Calculated properties

When a Be dopant on a Mo site (Be_Mo) in 2H-molybdenum disulphide is calculated with hybrid DFT (HSE06), the distance from the Be atom to its nearest neighbour, S (charge 0) is 2.02 Å, the displacement of the Be atom from the lattice site (charge 0) is 0.80 Å, the distance from the Be atom to its nearest neighbour, S (charge -1) is 2.02 Å, the displacement of the Be atom from the lattice site (charge -1) is 0.80 Å, the distance from the Be atom to its nearest neighbour, S (charge -2) is 2.03 Å and the displacement of the Be atom from the lattice site (charge -2) is 0.74 Å.